Task: estimate the r²SCAN result for tungsten in an interstitial position in CoSi$_2$ (cobalt disilicide) (Fm-3m).
Answer: ΔV$_{rel}$, 192-site supercell 14.5 Å3, minimum interatomic distance between the defect atom and Si 2.48 Å and Bader net charge of the tungsten atom forming the defect 0.32 e

Q: What does LAK on r2SCAN geometries give for an O atom (bonded to 2 In and 2 Ga; to 2 In and 1 Ga without the defect; 3.50 Å from the defect) at an O vacancy holding one H (charge -1; as H on metal; the missing O was bonded to 1 In, 1 Ga and 1 Zn; nearest metals Ga at 1.4 Å, In at 1.8 Å, Zn at 2.2 Å, In at 3.2 Å and Zn at 3.3 Å) in amorphous indium gallium zinc oxide with an atomic ratio of In:Ga:Zn = 4:2:3 (remark: such values missed their lab check; a learned potential made the glass; it may ionize in a larger cell; metals trap two of the electrons, and in HSE06 such forms are almost never as stable as charge +1)?
A: The nuclear quadrupole coupling constant C_Q of ¹⁷O is 2.72 MHz.

Q: What does PBE0-D3(BJ)//ωB97X-D3(BJ) give for the reactant complex of the gas-phase oxidative addition Rh(acac) + SiH2Cl2 → RhH(SiHCl2)(acac) (triplet; acac: acetylacetonate) (remark: not checked against measurements; a ground state's spin is unsure)?
A: The H − H(separated reactants) at 298 K is -88.0 kJ/mol.

Task: estimate the r2SCAN+rVV10 result for the reaction MoO2Cl2 → MoO2Cl* + Cl* at a full inhibitor layer of aniline (bound by aniline + OH* → C6H6N* + H2O; 4.3 per nm²) on a-InGaZnO$_4$ (6.9 OH/nm²) (1.16 nm² surface unit cell) (remark: not checked against measurements; an unconfirmed saddle; one patch of a glass that a learned potential made; the slab has a lower form).
Answer: apparent activation energy relative to the separated reactants 0.04 eV and activation energy from the adsorbed state 0.67 eV